ordered PdSe₀.₂₅S₁.₇₅ in R3 was studied in MACE-MPA-0 (machine-learned potential) (remark: doubtful: the cell and its end members may not have kept one structure), where its energy of mixing from PdSe2 and PdS2 in the Pa-3 structure equals 11.10 meV/atom.